r2SCAN meta-GGA run on amorphous SiO2 with 1.4 free OH per nm², one impact of a neutral 15 eV Ar atom, incident along the normal, aimed at a point 0.1 Å from the highest Si atom, on a line that passes 1.28 Å from O at the top and 1.96 Å from H 0.1 Å above the top, slab at 0 K, at the moment of the greatest force on the projectile (remark: not checked against measurements; one trajectory, not a mean; a learned potential made the glass) finished: potential energy relative to the slab at rest and the projectile at infinity = 7.45 eV
r2SCAN meta-GGA run on m-HfO2, P_Hf, charge state +1 (remark: such values missed their lab check) finished: O 1s EB(defective) − EB(pristine) in the initial-state picture for an atom 1.5 Å from the defect centre = 0.84 eV, average change in oxygen 1s binding energy from its perfect-crystal value for 3 atoms 1.6 Å from the defect center (initial-state approximation) = 1.63 eV, O 1s EB(defective) − EB(pristine) in the initial-state picture for an atom 2.9 Å from the defect centre = -0.49 eV, initial-state O 1s core-level binding-energy shift relative to the perfect crystal (single atom 3.0 Å from the defect center, lower value of the 2 inequivalent sites at that distance) = -0.58 eV, initial-state O 1s core-level binding energy shift relative to the pristine crystal for an atom 3.0 Å from the defect center (higher value of 2 inequivalent site types at that distance) = -0.50 eV, O 1s EB(defective) − EB(pristine) in the initial-state picture for an atom 3.2 Å from the defect centre = 0.31 eV
DD-PBE0 on HSE06 geometries run on zinc-blende GaP, V_Ga, charge -2, spin 1/2, about C3v symmetry, nucleus: P with 3 Ga at 2.32 to 2.34 Å, 3.64 Å from the atom with the most spin, mean of 3 alike finished: atomic spin population (Voronoi partitioning) = 0.038 electrons
r2SCAN meta-GGA run on GaAl7N8 (Cm), B on Ga's site, an ordered alloy finished: no. of unpaired e⁻ (charge +1) = 1, no. of unpaired e⁻ (charge 0) = 0.0